Computed values

With PW91, we obtain for NaBiTi2O6 (sodium bismuth titanium oxide) [P4mm, #99] ((001)-plane biaxial strain: +1%) a strain energy of 0.744 meV per atom and an average in-plane normal stress (+ tensile, − compressive) of 0.990 GPa.